We ran r²SCAN+rVV10 on the (100) surface of BaNiGa3 (space group I4mm) (4.4 Å film) and found that its work function is 3.1 eV. When Fe on the Mg site (FeMg) in calcium titanate-type Al2MgO4 (on 1 of 6 sublattice sites) is calculated with r2SCAN, the lattice constant a is 2.778 Å, the lattice constant b is 9.186 Å, the lattice constant c is 9.384 Å, the mean distance from the doped site to its 6 nearest neighbours is 2.164 Å and the change in volume per atom is 0.401 %. When tetragonal GaInLi2S4 (space group I-4, #82) is calculated with r2SCAN, the lattice constant a is 5.640 Å and the lattice constant c is 10.76 Å. We ran r2SCAN on Br on the O site (BrO) (next to 3 Ga) in rhombohedral GaInO4Zn (space group R3m, #160) (on 1 of 28 sublattice sites) and found that its substitution energy is 6.1 eV.